Calculated properties

| Crystal | System | Functional | Remark | Vacuum-referenced Al 2p3/2 core-level binding energy calibrated against one experimental peak [eV] |
|---|---|---|---|---|
| amorphous Al2O3 bearing 7.2 fluorine atoms per square nanometer | surface Al atom (bonded to 2 F and 3 O; 1.5 Å below the surface's top heavy atom) | HSE06 ΔSCF on r²SCAN+rVV10 geometries | its lab check passed, but had no case like this; one small patch, and a learned potential made the glass; the surface is metastable, as it has a lower form; its calibration, in a metal, may not carry over | 81.10 |